{"formula": "adsorbate-free β-Si3N4(0001)", "case": "C atom (in C2H5; bonded to 3 H and C) of reacted ZnEt2 (split into C2H5Zn (on N and Si) and C2H5 (on Si)), coverage 0.67 per nm²", "xc": "HSE06 ΔSCF on r2SCAN+rVV10 geometries", "remark": "its lab check passed, but had no case like this; the surface is metastable, as it has a lower form; other products may be lower", "BE(C 1s) relative to E_vac of the surface prior to adsorption (single-line experimental calibration) [eV]": 289.79}
{"formula": "zinc-blende GeSi", "sg": "F-43m", "case": "Ir on Ge's site", "xc": "HSE06", "remark": "not converged with the cell's size", "E_ZPL (hole capture, initial charge -1) [eV]": 0.71}